When CoIr2Y2 in Immm is calculated with DFT (r2SCAN), the calculated band gap including spin-orbit coupling is 0.00 eV. We ran DFT (r2SCAN) on GaPt2SnSr in P2_1/m and found that its calculated band gap including spin-orbit coupling is 0.00 eV. When In9Mg2Sn in P4/mmm is calculated with DFT (r2SCAN), the calculated band gap including spin-orbit coupling is 0.00 eV. When Fe2IrSi in Immm is calculated with DFT (r2SCAN), the calculated band gap including spin-orbit coupling is 0.00 eV. We ran hybrid DFT (HSE06) on AuCu2SbSe4 in I-42m and found that its calculated band gap including spin-orbit coupling is 0.00 eV. When Co2SbAs in Pmma is calculated with DFT (r2SCAN), the calculated band gap including spin-orbit coupling is 0.00 eV. When Ag8Au2Mg in C2/m is calculated with DFT (r2SCAN), the calculated band gap including spin-orbit coupling is 0.00 eV. We ran DFT (r2SCAN) on CeH2PtSn in P6_3/mmc and found that its calculated band gap including spin-orbit coupling is 0.00 eV. When RhSn4Zn in I4/mcm is calculated with DFT (r2SCAN), the calculated band gap including spin-orbit coupling is 0.00 eV. When Au4PdTi in P2_1/m is calculated with DFT (r2SCAN), the calculated band gap including spin-orbit coupling is 0.00 eV. When Na3U2NpN6 in C2/m is calculated with DFT (r2SCAN), the calculated band gap including spin-orbit coupling is 0.00 eV. When MgNi2Sb in Fm-3m is calculated with DFT (r2SCAN), the calculated band gap including spin-orbit coupling is 0.00 eV.